Calculated properties

W-Ru-Cu-Ni compound W$_{2}$Ru$_{2}$Cu$_{3}$Ni in Pmmm | r2SCAN+rVV10 (remark: doubtful: it includes the strain energy of another functional's geometry) | energy relative to the Fmmm order -2.474 meV/atom
Ru2In3Pb in Pmmm | HSE03+SOC (remark: doubtful: it includes the strain energy of another functional's geometry) | energy relative to the Fmmm order 4.996 meV/atom